First-principles data

[r2SCAN meta-GGA] Sr2Ru3O8 (C2/m): hole mass (along b) = 6.1 m_e, hole mass (at 9° from c) = 6.2 m_e, hole mass (at 9° from the normal to the bc plane) = 21 m_e
[r²SCAN+U] CuCrF5 (C2/m): volume = 12.8 Å³ per atom
[r2SCAN meta-GGA] Ni3BaSb2 (C2/m): interband ε2 (0.5 eV) = 56, interband ε2 (0.75 eV) = 38, interband ε2 (1 eV) = 24, interband ε2 (1.25 eV) = 16, interband ε2 (1.5 eV) = 12, interband ε2 (2 eV) = 11
[r2SCAN meta-GGA] Sn4Rh6B (P63/mmc), recoil-free γ-ray resonance absorption by tin-119: mean isomer shift against CaSnO3 or SnO2 = 1.69 mm/s
[r²SCAN+rVV10] SnO (stannous oxide) (Pca21): hole density of states mass = 1.5 m_e, effective density of valence states at 300 K = 4.6e+19 per cm³, distance to the next valence band = 0.68 eV
[r²SCAN+rVV10] Rb2LiSbS4 (Fddd): mean Bader charge (Rb) = 0.85 e, mean Bader charge (Li) = 0.87 e, mean Bader charge (Sb) = 1.62 e, mean Bader charge (S) = -1.05 e
[r²SCAN+rVV10] SiF4 (tetrafluorosilane) (I-43m): bulk modulus = 12 GPa
[r2SCAN meta-GGA] LuBa2O4 (I4/mmm): electrons per atom (filled shells, O 2p) = 5.1, band centre from the Fermi level (filled shells, O 2p) = -1.53 eV
[r²SCAN+rVV10 shifted to the HSE06 gap] C12H11BrO4S (P-1): onset of direct absorption at 1 per μm = 4.43 eV, theoretical onset above band gap = 0.14 eV, onset of direct absorption at 10 per μm = 4.73 eV, direct absorption at 589 nm = 0.00 per μm, efficiency of an ideal solar cell 0.5 μm thick by direct absorption = 0.0 %
[r²SCAN+rVV10] Bi6SnLa2 (C2/m): elastic constant (C44) = 39.8 GPa, elastic constant (C55) = 20.0 GPa, elastic constant (C66) = 19.2 GPa, elastic constant (C15) = 5.1 GPa, elastic constant (C25) = -4.6 GPa, elastic constant (C35) = 7.5 GPa
[r²SCAN+rVV10] Au2Ca2Sb (Immm): mean Bader basin volume (Ca) = 14.1 Å³, mean Bader basin volume (Au) = 30.0 Å³, mean Bader basin volume (Sb) = 33.3 Å³
[r²SCAN+rVV10] HgNaKI4 (P21/m): mean Bader charge (K) = 0.85 e, mean Bader charge (Na) = 0.88 e, mean Bader charge (Hg) = 0.42 e, mean Bader charge (I) = -0.54 e
[r2SCAN meta-GGA] GaIr2Y4 (R-3m), recoil-free γ-ray resonance absorption by iridium-193: isomer shift against Ir metal (Ir) = 2.10 mm/s
[r²SCAN+rVV10] K2CaZr(C2O4)4·8H2O (I-4): volume = 10.6 Å³ per atom
[r2SCAN meta-GGA] Pt8MgY3 (R3m): electrons per atom (filled shells, Y 4d) = 2.1, band centre from the Fermi level (filled shells, Y 4d) = -3.15 eV, electrons per atom (filled shells, Pt 5d) = 9.0, band centre from the Fermi level (filled shells, Pt 5d) = -3.60 eV
[r2SCAN meta-GGA] Pt2Mg9La (I41/amd): electrons per atom (filled shells, La 5d) = 2.9, band centre from the Fermi level (filled shells, La 5d) = -1.31 eV, electrons per atom (filled shells, La 4f) = 0.1, band centre from the Fermi level (filled shells, La 4f) = -0.91 eV, electrons per atom (filled shells, Pt 5d) = 9.5, band centre from the Fermi level (filled shells, Pt 5d) = -3.28 eV
[r²SCAN+rVV10] Y2Se (P-3m1): formation energy = -1.36 eV per atom
[r2SCAN meta-GGA] MnPd2Te2 (Ibam): theoretical band gap with spin-orbit coupling = 0.00 eV
[r2SCAN meta-GGA] GaZn3Sc4 (R-3m): mean Bader basin volume (Sc) = 12.3 Å³, mean Bader basin volume (Zn) = 23.9 Å³, mean Bader basin volume (Ga) = 27.2 Å³
[r2SCAN meta-GGA] Zn3Au2 (Cmcm): states at the Fermi level = 0.22 per eV per atom
[r2SCAN meta-GGA] Pd3Zn (Pmmn): states at the Fermi level = 0.71 per eV per atom
[r2SCAN meta-GGA] InBiLa2O7 (Imma): electrons per atom (filled shells, O 2p) = 4.9, band centre from the valence band top (filled shells, O 2p) = -2.15 eV
[r²SCAN+rVV10] TmPm3Li4Te8 (R-3m): electron mass (in the ab plane) = 0.42 m_e, electron mass (along c) = 0.55 m_e
[r2SCAN meta-GGA] In4Pt4Mg3 (Immm): reflectance (450 nm) = 63 %, reflectance (550 nm) = 65 %, reflectance (633 nm) = 71 %, reflectance (650 nm) = 72 %
[r²SCAN+rVV10] CdSb2 (Pna21): nearest neighbours (Sb–Sb) = 2.79 Å, nearest neighbours (Cd–Sb) = 2.80 Å
[r2SCAN meta-GGA] Ga2AuBaGe (I-4m2): reflectance (450 nm) = 55 %, reflectance (550 nm) = 58 %, reflectance (633 nm) = 57 %, reflectance (650 nm) = 58 %
[r²SCAN+rVV10] SrRa5Se6 (C2/m): electrons per atom (filled shells, Se 4p) = 5.5, band centre from the valence band top (filled shells, Se 4p) = -0.75 eV
[r²SCAN+rVV10] C14H10CoN8O2 (C2/m): largest spin moment within a sphere = 2.57 μB
[r²SCAN+U] AlMn2O6 (P-31m): log moment slope with log volume = 0.78, hydrostatic bulk modulus = 217 GPa
[r²SCAN+rVV10] Au2KCsTe2 (P-3m1): quadrupole coupling size (K) = 0.423 MHz, highest NQR line (K) = 0.211 MHz, field gradient Vzz (Te) = -41.1 ×10²¹ V/m², field gradient's asymmetry (Te) = 0.00
[r2SCAN meta-GGA] Sn7Zr10 (P-31m): states at the Fermi level per eV per atom of its element (Zr 4d) = 0.81, states at the Fermi level per eV per atom of its element (Sn 5s) = 0.004, states at the Fermi level per eV per atom of its element (Sn 5p) = 0.10
[r2SCAN meta-GGA] Sr2NiCuGa2 (Ibam): mean Bader charge (Sr) = 1.26 e, mean Bader charge (Ni) = -0.58 e, mean Bader charge (Cu) = -0.46 e, mean Bader charge (Ga) = -0.74 e